ZnO(0001) (wurtzite, hydroxylated, 5.6 bridging OH/nm²), surface Zn atom (bonded to 3 O, and to N of the adsorbate; 1.1 Å below the adsorbate-free surface's top heavy atom; one of 2 alike) beside the adsorbed product of the step O-H* + ZrCp(NMe2)3 → O-Zr(C5H5)(NMe2)2* + HNMe2, 0.92 nm⁻² coverage by PBEsol ΔSCF on r²SCAN+rVV10 geometries (remark: its lab check passed, but had no case like this; the slab has an unscreened polarization field; the slab's own field lowers the top's lines by roughly 0.2 eV against the substrate's; its calibration, in a metal, may not carry over; the product may have lower forms) => Zn 2p3/2 core ionization energy (relative to the vacuum level of the surface with no adsorbate, calibrated using one experimental peak) 1024.09 eV
α-cristobalite SiO2(101) surface with 4.9 single silanol groups per nm², Zn atom (in C6H18SbSi2Zn; bonded to Sb, and to O of the surface) of the adsorbed product of the step O-ZnCl* + Sb(SiMe3)3 → O-Zn(Sb(SiMe3)2)* + SiMe3Cl (earlier: ZnCl2 binds at O-H and loses Cl as HCl), 0.61 nm⁻² coverage by PBEsol ΔSCF on r²SCAN+rVV10 geometries (remark: its lab check passed, but had no case like this; its calibration, in a metal, may not carry over; the product may have lower forms; less sure, as electrons probably drifted into a level that the hole pulls down) => Zn 2p3/2 core ionization energy (relative to the vacuum level of the surface with no adsorbate, calibrated using one experimental peak) 1027.75 eV